Calculated properties

harmonic transition-state theory on rev-vdW-DF2 predicts that W((CH3)3CN)2* → W((CH3)3CN)* + (CH3)3CN* on the W(110) surface (remark: this method missed its lab check on barriers; a bond is so stretched that an adsorbate may be little more than its pieces; a ligand is bound by another atom than usual; no saddle, and the path may rise further) has a log10 of the backward rate constant in site⁻¹ s⁻¹ at 300 °C and unit coverages of 0.9.
harmonic transition-state theory on rev-vdW-DF2 predicts that the reaction Ti(N(CH3)2)2Cl2* + AlH2* → Ti(N(CH3)2)2Cl* + AlH2Cl* on Al-terminated γ-TiAl(110) (remark: this method missed its lab check on barriers; a bond is so stretched that an adsorbate may be little more than its pieces) has a log10 of the backward rate constant in site⁻¹ s⁻¹ at 300 °C and unit coverages of 4.6.
harmonic transition-state theory on RPBE//rev-vdW-DF2 gives dissociation of adsorbed SiI2OC(CH3)(CHC(CH3)(O)) into adsorbed acetylacetonate (acac) and adsorbed SiI2 on the Co/Si-terminated (100) surface of CoSi (acac: acetylacetonate) (remark: the barrier may be too low, as DFT didn't follow the whole path) a log10 of the backward rate constant in site⁻¹ s⁻¹ at 300 °C and unit coverages of 5.7.
harmonic transition-state theory on rev-vdW-DF2 predicts that the Al(CH3)3Cl* + RhCl2* → Al(CH3)2Cl* + Rh(CH3)Cl2* step on the (110) surface of RhAl with mixed Al/Rh termination (remark: this method missed its lab check on barriers; the saddle is only one stage's, and another may be higher; DFT didn't follow the whole path) has a log10 of the backward rate constant in site⁻¹ s⁻¹ at 300 °C and unit coverages of 4.3.
harmonic transition-state theory on r2SCAN+rVV10//rev-vdW-DF2 gives the reaction Mo((CH3)3CN)2(N(CH3)2)2(NH)* + H* → Mo((CH3)3CN)2(N(CH3)2)(NH)* + HN(CH3)2* on Mo/N-terminated β-Mo2N(001) (remark: the same calculation in rev-vdW-DF2 missed its lab check on barriers; the program warned about an electronic state) a log10 of the backward rate constant in site⁻¹ s⁻¹ at 300 °C and unit coverages of -15.8.
harmonic transition-state theory on optB88-vdW//rev-vdW-DF2 gives the NH3(a) + Br(a) → NH2(a) + HBr(a) reaction on the Si-terminated (10-11) slab of hexagonal MoSi2 (remark: the same calculation in rev-vdW-DF2 missed its lab check on barriers) a log10 of the backward rate constant in site⁻¹ s⁻¹ at 300 °C and unit coverages of 7.3.
harmonic transition-state theory on optB88-vdW//rev-vdW-DF2 gives the reaction Mo((CH3)3CN)2Cl* → Mo((CH3)3CN)2* + Cl* on Mo(110) (remark: the same calculation in rev-vdW-DF2 missed its lab check on barriers; a ligand is bound by another atom than usual; the barrier may be too low, as DFT didn't follow the whole path) a log10 of the backward rate constant in site⁻¹ s⁻¹ at 300 °C and unit coverages of 2.7.
harmonic transition-state theory on RPBE//rev-vdW-DF2 predicts that the H-elimination step SiH3N(C(CH3)(NCH3))(CH3)(ad) → SiH2N(C(CH3)(NCH3))(CH3)(ad) + H(ad) on Cu(111) (remark: it probably has a faster way to split) has a log10 of the backward rate constant in site⁻¹ s⁻¹ at 300 °C and unit coverages of 6.1 and a log10 of the reaction probability per gas-surface collision at 300 °C of -13.6.